Computed values

Zr2TiNi2Pd2As4 (Pm)
functional: r2SCAN
cell volume per atom: 16.6 Å³ per atom

Hf4Zr3 (P6_3/m)
functional: r2SCAN
cell volume per atom: 22.9 Å³ per atom

Cs3KCu2F9 (P-3m1)
functional: r2SCAN
cell volume per atom: 16.6 Å³ per atom

Nb3CrB7 (Cmcm)
functional: r2SCAN
cell volume per atom: 9.2 Å³ per atom